r2SCAN molecular dynamics run on fluorinated monoclinic HfO2(-111) surface with 18.3 F atoms per nm², recoil ejection of HfF5 from the surface, one trajectory at a recoil energy of 11.4 eV, collective outward-normal kick to HfF5 including bridging ligands, 3 Hf-O and 7 F-Hf surface bonds, Hf 1.78 Å below the highest atom, 1.31 nm² cell, 0 K, departing species defined as the kicked atoms and any ligands hanging on them, excluding any that split off (remark: may be off, as the trajectory didn't conserve energy well) finished: magnetic moment within the departing fragment's atomic spheres (at 312.92 fs) = 0.00 μB, magnetic moment within the departing fragment's atomic spheres (at 399.1 fs) = 0.00 μB, magnetic moment within the departing fragment's atomic spheres (at 477.1 fs) = 0.00 μB, magnetic moment within the departing fragment's atomic spheres (at 558.1 fs) = 0.00 μB